Computed values

pristine copper (100) substrate, surface Cu atom (bonded to 8 Cu, and to Cl of the adsorbate; 0.1 Å above the adsorbate-free surface's top heavy atom; one of 3 alike) beside reacted SiHCl3 (split into Cl2HSi (on Cu) and Cl (on Cu)), adsorption density 0.99 nm⁻² | PBEsol ΔSCF on r²SCAN+rVV10 geometries (remark: its lab check passed, but had no case like this; other products may be lower) | core-level Cu 2p3/2 binding energy (from the Fermi level, calibrated to one measured line) 932.49 eV | core-level Cu 2p3/2 binding-energy shift (relative to the substrate's own line) -0.32 eV
free-standing monolayer h-BN with a Stone-Wales defect, 72 sheet atoms per periodic cell | HSE06-D3(BJ) on r²SCAN+rVV10 geometries | calculated gap between the filled and empty levels at Γ 4.72 eV
an N vacancy near the interface of amorphous Al2O3 on amorphous Si3N4, 3.1 Å into the amorphous Si3N4 from interface 2, at a site bonded to 3 Si | HISS (remark: one site in one model; the glass itself may hold the carrier; not converged with the cell's size; the same calculation in HSE06 missed its lab check) | transition level above valence band of amorphous Si3N4 (+3/+1) 0.64 eV
amorphous In-Zn oxide (In:Zn = 2:1), Zn atom (bonded to 4 O; to 5 O without the defect; 3.78 Å from the defect) at interstitial H (charge +1; as a hydroxyl; nearest metals Zn at 2.4 Å, Zn at 2.6 Å, In at 2.7 Å, In at 2.9 Å and In at 2.9 Å) | r2SCAN (remark: such values missed their lab check; a learned potential made the glass) | quadrupole coupling C_Q of ⁶⁷Zn -20.9 MHz | field-gradient asymmetry η 0.46
amorphous In-Ga-Zn oxide (In:Ga:Zn = 2:1:3), Ga atom (with a share of the trapped electrons; neighbours O at 1.83, 1.94 and 1.98 Å; nearest metal In at 2.72 Å; 3.02 Å from the defect) at an O vacancy (charge 0; the missing O was bonded to 2 In, 1 Ga and 1 Zn; nearest metals In at 2.3 Å, In at 2.4 Å, Zn at 2.5 Å, Ga at 3.0 Å and Zn at 3.2 Å) | HSE06 ΔSCF on r²SCAN geometries (remark: not checked against measurements; a learned potential made the glass) | core-level Ga 2p binding-energy shift (relative to its element's mean in the defect-free film) -0.41 eV
Ge(001)-(2×1) with all other surface sites capped by H, reaction SnCl2(g) → SnCl2* (addition to dangling bonds; the Sn atom bridges the two sites) at the two atoms of one dimer (bare Ge and bare Ge), 2.56 nm² slab cell | RPBE//r²SCAN+rVV10 (remark: not checked against measurements) | reaction energy (from the separated reactants to the product) -0.33 eV
reaction Ru(EtCp)2* → Ru(cyclo[C(CH2CH3)CCHCHCH])(EtCp)* + H* on Ru(10-15) precovered with 5.9 CO per nm², simulation cell of 1.69 nm² in the surface plane | optB88-vdW//rev-vdW-DF2 (remark: the same calculation in rev-vdW-DF2 missed its lab check on clean surfaces' barriers; the barrier may be too low, as DFT didn't follow the whole path; any barrier to entering the layer is left out) | energy of the transition state relative to the gas-phase reactant -2.80 eV
amorphous Ga2O3, O atom (neighbours Ga at 1.86 Å (which has 5 O), Ga at 1.88 Å (4 O), Ga at 2.01 Å (4 O); 2.1 Å from the defect) at an O vacancy (charge +2; the missing O was bonded to 3 Ga; nearest metals Ga at 1.9 Å, Ga at 2.2 Å, Ga at 2.9 Å, Ga at 3.0 Å and Ga at 3.2 Å) | r2SCAN (remark: not checked against measurements; a learned potential made the glass; includes a lasting rearrangement of the glass; without the cell's charged background, about 0.2 eV higher per unit of positive charge; with the core hole its sign may differ) | initial-state O 1s binding-energy shift (relative to its element's mean in the defect-free film) 0.80 eV | initial-state O 1s binding-energy shift (relative to the same atom without the defect) 0.97 eV